[r2SCAN meta-GGA] Ti₄Ta₄W₃ [#12], (110) surface, 4.5 Å film: calculated band gap = 0.00 eV
[HISS+SOC] ScInSe₂ [#160], (11-20) surface, 9.6 Å film (remark: doubtful: it includes the strain energy of another functional's geometry): γ_surf = 0.50 J m⁻²
[r2SCAN meta-GGA] Rh₂Si [#62], (100) surface, 8.0 Å film: E_vac − E_F = 4.42 eV
[DFT (PBEsol)] Ga4Al2PAs5 [Pm], neutral Al vacancy (site 2 of 2), 24-atom cell (remark: doubtful: the moment doesn't fit the electron count, so bands are partly filled on this k-mesh): total spin magnetic moment of the cell = 0.775 μ_B, largest on-site spin moment = 0.111 μ_B
[DFT (PBEsol)] KFeAs [#129], (100) surface, 7.7 Å film: E_vac − E_F = 2.60 eV
[r2SCAN meta-GGA] Pt₄Sn [#74], (001) surface, 7.3 Å film: γ_surf = 1.75 J m⁻²
[PET-OMAD-S (machine-learned potential)] Sr₃CaIr₂Rh₆ [#160]: transverse sound velocity v_t of the polycrystalline aggregate = 2.207 km s⁻¹, θ_D from the mean sound velocity = 280.6 K
[r2SCAN+SOC] Zn₄S₃Te [#160], point defect Bi(Te) (site 2 of 2), 1 in 6 (remark: doubtful: it includes the strain energy of another functional's geometry): substitution energy = 1.83 eV
[vdW-DF-cx] Sc2Ru3Ni [R-3m], Hf substituting for Sc, 1 in 8: density of electronic states g(E) within roughly 0.4 eV on either side of the Fermi level = 0.889 states/eV per atom
[HISS] Sr₂CaZn₉ [#12], (100) surface, 13.5 Å film: E_vac − E_F = 2.86 eV
[DFT (PBEsol)] Mn₃Sn, film, in (10-10) orientation,, about 9 Å thick, with Pt for the outermost Sn (remark: doubtful): mean nearest-neighbour distance = 2.451 Å, height difference Δz between the highest and lowest atoms = 7.512 Å, nearest-neighbour distance from a substitution site to the rest of the slab = 2.570 Å
[GAM] Ni₅Cu₃In₄ [#156], point defect Pt(Cu) (next to 5 In and 9 Ni), 1 in 9 (remark: doubtful: it includes the strain energy of another functional's geometry): substitution energy = -0.59 eV
[DFT (PBEsol)] SrAuP, film, in (100) orientation,, about 8 Å thick (on the ordered crystal's own axes), with Hg for the outermost Au: density of electronic states g(E) within roughly 0.2 eV on either side of the Fermi level = 0.481 states/eV per atom
[DFT (PBEsol)] MgCd3SeTe3 [P3m1], (11-20) surface, 4.5 Å film: γ_surf = 0.24 J m⁻²
[DFT-LDA] face-centered cubic Au, point defect Hf(Au), 1 in 27 (remark: doubtful: it includes the strain energy of another functional's geometry): substitution energy = -1.65 eV
[r2SCAN-L] Ti₆AuAs₂ [#157], point defect Ti(As) (q = 0), 27-atom cell: density of electronic states g(E) within roughly 0.4 eV on either side of the Fermi level = 0.965 states/eV per atom
[PET-OMat-S (machine-learned potential)] Sr2FeRuO6 [Fm-3m]: θ_D from the mean sound velocity = 530.2 K
[r2SCAN meta-GGA] NbMo₃S₄Se₄ [#187], point defect V(Se) (q = 0) (next to 3 Mo), 36-atom cell: density of electronic states g(E) within roughly 0.4 eV on either side of the Fermi level = 0.266 states/eV per atom
[DFT (PBEsol)] Rh [Fm-3m], Ni substituting for Rh, 1 in 27: density of electronic states g(E) within roughly 0.4 eV on either side of the Fermi level = 1.415 states/eV per atom
[r2SCAN meta-GGA] Pd₂InSb [#14], (001) surface, 9.2 Å film: density of electronic states g(E) within roughly 0.2 eV on either side of the Fermi level = 0.371 states/eV per atom
[DFT-LDA] Al2PSb [I-42d], (110) surface, 8.2 Å film: valence band maximum below the vacuum level = 5.50 eV
[DFT (PBEsol)] Sc₃Ru₂Au [#123]: heat of formation = -0.69 eV atom⁻¹
[B1WC] Cd2HgZn3Te6 [P31m]: calculated band gap = 1.51 eV
[DFT (PBEsol)] Ta₈Co [#139]: minimum optical phonon frequency ω_min at the Γ point (imaginary modes negative) = 87.48 cm^-1